When Li2ThGeSe2S2 (No. 10) is calculated with PET-MAD-S 1.6 (machine-learned potential) (remark: doubtful: the cell and its end members may not have kept one structure), the energy of mixing from Li2ThGeSe4 and Li2ThGeS4 in the P2/m structure is 25.21 meV/atom.
We ran PBEsol on Li2ThGeSeS3 (Pm) (remark: doubtful: the cell and its end members may not have kept one structure) and found that its energy of mixing from Li2ThGeSe4 and Li2ThGeS4 in the P2/m structure is 12.51 meV/atom.
When Li2ThGeSe3S (No. 6) is calculated with HSE06 (remark: doubtful: the cell and its end members may not have kept one structure), the energy of mixing from Li2ThGeSe4 and Li2ThGeS4 in the P2/m structure is -9.019 meV/atom.